DFT results

We ran DFT-PBEsol on Pd2NiTaTi2Ge3 [Amm2] and found that its ρ_calc is 9.582 g/cm³, its average nearest-neighbor distance ⟨dNN⟩ is 2.481 Å, its cell parameter a is 3.724 Å, its length of lattice vector b is 11.23 Å, its c-axis lattice parameter is 6.345 Å and its mean bond length at the Pd site for 4-fold coordination is 2.491 Å. We ran HSE06@PBE on a 2D slab of In2SeS [P3m1] (3L) and found that its calculated direct gap Eg,dir is 1.589 eV. When HfCaO2F2 [R3m] is calculated with HSE06@PBE, the calculated Eg is 7.5 eV. When Si substituting for P in NbPO5 [P4/nmm] (1 in 4) is calculated with DFT-PBEsol, the cell parameter a is 6.486 Å, the c-axis lattice parameter is 4.039 Å, the average nearest-neighbor distance at the 4-coordinate dopant site is 1.622 Å and the relative change in mean atomic volume is 0.763 %. We ran MACE-MPA-0 (machine-learned potential) on the (100) face of MoTiN [I-4m2] (d_slab = 6.4 Å) and found that its surface formation energy is 2.0 J/m2. When a S dopant on a N site (S_{N}) (site 1 of 2) in phenacite-type Ge3N4 (1 of 16 replaced) is calculated with WC (remark: doubtful: it includes the strain energy of another functional's geometry), the substitution energy is 2.6 eV. In the lab, GaAs (F-43m) shows an electron affinity of 4.07 eV (p-type). When the (11-20) face of wurtzite GaAs [P6_3mc] (d_slab = 4.0 Å) is calculated with DFT-PBEsol, the electron affinity χ is 3.8 eV. We ran PBE+D3(BJ) on a neutral S vacancy (site 4 of 7) in Sn4S7Se [Pm] (24-atom cell) and found that its average outward relaxation of the first-neighbor shell around the defect is 0.013 Å and its greatest distance moved by any host atom is 0.687 Å.